First-principles data

NaLaZr2O6 (P4/mmm, #123)
functional: MACE-MPA-0 (machine-learned potential)
elastic stiffness c44: 46.95 GPa
Poisson's ratio (Voigt–Reuss–Hill average): 0.317
polycrystalline longitudinal elastic wave velocity vl: 7.130 km/s
transverse elastic wave velocity in the polycrystal: 3.690 km/s
Debye temperature from elastic constants: 505.9 K

LiO2I (P42/ncm)
functional: SevenNet-l3i5+D3(BJ) (machine-learned potential)
formation energy: -1.11 eV/atom